Calculated properties

r²SCAN ΔSCF gives the complex formed by a vacant O site and a H interstitial (Va(O)–H(i)) in baddeleyite (ZrO2) (charge +1, on the O site with 3 Zr at 2.05 to 2.16 Å, atom: O with 4 Zr at 2.14 to 2.33 Å, 2.4 Å from the defect) (remark: such values missed their lab check; the H fills the vacancy) an O 1s BE shift referenced to the same crystallographic site in the pristine host of 0.40 eV, a ΔEB(O 1s) relative to the perfect-crystal O site average of 0.62 eV, an initial-state component of the oxygen 1s XPS chemical shift, referenced to the same crystallographic site in the defect-free host of 0.44 eV and a screening contribution to the O 1s binding-energy shift with respect to the corresponding site in the pristine crystal of -0.04 eV.